Calculated properties

Compound; Symmetry; Case; Method; Remark; Result; measured
MgSrF2; #166; -; AM05; -; "density of states within about 0.2 eV of the Fermi level 0.286 states/eV per atom; mean Fermi velocity 5.514 10⁵ m/s"; -
AgSb3O6; P2/m; on the lattice of AgBi3O6; r2SCAN meta-GGA; -; density of states within about 0.2 eV of the Fermi level 0.334 states/eV per atom; -
Zr3N2; #166; -; DFT (PBEsol); -; density of states within about 0.2 eV of the Fermi level 0.558 states/eV per atom; -
NbVTa2; #225; -; OFR2; -; "density of states within about 0.2 eV of the Fermi level 1.562 states/eV per atom; mean Fermi velocity 4.536 10⁵ m/s"; -
Ti2Ta; #63; same cell size and shape as Ti2V; HSE06 hybrid DFT; doubtful: the k-mesh, or the interpolation on it, may be too coarse; density of states within about 0.2 eV of the Fermi level 0.704 states/eV per atom; -
IrPd2NiGe2; #115; -; MS2; -; density of states within about 0.2 eV of the Fermi level 0.346 states/eV per atom; -
Ga2AlAsSb2; P3m1; +1.5% uniaxial strain along [0001]; LAK; -; density of states within about 0.2 eV of the Fermi level 0.019 states/eV per atom; -
RhPdCuAl; #216; biaxial ε∥ = +1%, (111) plane; r2SCAN+D3(BJ); -; "density of states within about 0.2 eV of the Fermi level 0.256 states/eV per atom; mean Fermi velocity 6.776 10⁵ m/s; energy relative to the unstrained cell 3.164 meV/atom; mean in-plane stress, positive in tension 3.825 GPa"; -
Nb4B2SnGe; #187; -; r2SCAN-L; -; density of states within about 0.2 eV of the Fermi level 0.506 states/eV per atom; -
SrLaZn2Sb2; #164; same cell size and shape as SrLaCu2Sb2; vdW-DF-cx; -; density of states within about 0.2 eV of the Fermi level 0.512 states/eV per atom; -
BaLaZn2Si2; #164; (0001) biaxial strain, ε∥ = +2%, ε⊥ = 0; r2SCAN+D3(BJ)-ATM+SOC; -; "density of states within about 0.2 eV of the Fermi level 0.530 states/eV per atom; energy relative to the unstrained cell 9.928 meV/atom; mean in-plane stress, positive in tension 3.130 GPa"; -
NbZr2TiN4; Pmm2; on the lattice of HfZr2TiN4; DFT (PBEsol); -; density of states within about 0.2 eV of the Fermi level 0.376 states/eV per atom; -
PtAgCu2; #225; -; DFT (PBEsol); -; "density of states within about 0.2 eV of the Fermi level 0.294 states/eV per atom; mean Fermi velocity 8.100 10⁵ m/s; elastic constant C11 171.3 GPa; elastic constant C12 182.6 GPa; elastic constant C44 104.5 GPa"; -
V6CN2; #149; same cell size and shape as Ta6CN2; HSE12; -; density of states within about 0.2 eV of the Fermi level 0.366 states/eV per atom; -
Pd3Zn; #221; biaxial ε∥ = -0.75%, (001) plane; r2SCAN meta-GGA; -; "density of states within about 0.2 eV of the Fermi level 0.983 states/eV per atom; mean Fermi velocity 3.716 10⁵ m/s; energy relative to the unstrained cell 0.517 meV/atom; mean in-plane stress, positive in tension -0.743 GPa"; -
ZrVAl2; #139; -; WC; -; "density of states within about 0.2 eV of the Fermi level 0.608 states/eV per atom; mean Fermi velocity 3.802 10⁵ m/s"; -
PdNi3Si4; #38; biaxial ε∥ = +1%, (100) plane; r2SCAN+rVV10; -; "density of states within about 0.2 eV of the Fermi level 0.259 states/eV per atom; energy relative to the unstrained cell 1.742 meV/atom; mean in-plane stress, positive in tension 2.053 GPa"; -
MgAu5Al; P4/mmm; -; r2SCAN meta-GGA; -; density of states within about 0.2 eV of the Fermi level 0.271 states/eV per atom; -
W2Ta3; #12; -; HSE06 hybrid DFT; -; "density of states within about 0.2 eV of the Fermi level 0.674 states/eV per atom; shear modulus (Hill average) 74.07 GPa; Young's modulus (Hill average) 202.0 GPa; Poisson's ratio (Hill average) 0.364; longitudinal speed of sound in a polycrystal 4.415 km/s; transverse speed of sound in a polycrystal 2.042 km/s"; Ta0.6W0.4 (alloy, Im-3m): Young's modulus = 290 GPa (polycrystal, powder metallurgy, read from smoothed curve)
Nb4Mo3Pt; #47; biaxial ε∥ = +3%, (001) plane; DFT (PBEsol); -; "density of states within about 0.2 eV of the Fermi level 0.722 states/eV per atom; energy relative to the unstrained cell 28.25 meV/atom; mean in-plane stress, positive in tension 8.873 GPa"; -
TaVSi2; #10; -; LAK; -; "density of states within about 0.2 eV of the Fermi level 0.555 states/eV per atom; mean Fermi velocity 5.417 10⁵ m/s"; -
IrPt2Zn; P4/mmm; -; r2SCAN meta-GGA; -; "density of states within about 0.2 eV of the Fermi level 0.699 states/eV per atom; mean Fermi velocity 4.889 10⁵ m/s; Drude plasma energy (mean over directions) 6.512 eV; Drude plasma energy (in the basal plane) 6.513 eV; Drude plasma energy (along c) 6.508 eV; resistivity times mean free path, ρλ (mean over directions) 7.323 10⁻¹⁶ Ω m²"; -
NiPdIn4; P4/mmm; -; HSE12s+SOC; -; density of states within about 0.2 eV of the Fermi level 0.305 states/eV per atom; -
SrTiSb; #139; (110) biaxial strain, ε∥ = +1%, ε⊥ = 0; r2SCAN+SOC; -; "density of states within about 0.2 eV of the Fermi level 0.951 states/eV per atom; energy relative to the unstrained cell 1.912 meV/atom; mean in-plane stress, positive in tension 1.063 GPa"; -